| compound | symmetry | method | remark | site magnetic moment (max.) [μB] | magnetisation μ_0M [T] | lowest energy among non-FM spin configurations, referenced to FM [meV per magnetic atom] |
|---|---|---|---|---|---|---|
| Li3WO4 | P2/c | r²SCAN | the magnetic order is undecided | 0.34 | 0.00 | -5 |
| Gd3RuO7 | Cmc2_1, No. 36 | r²SCAN | the magnetic order is undecided | 6.87 | 0.56 | -12 |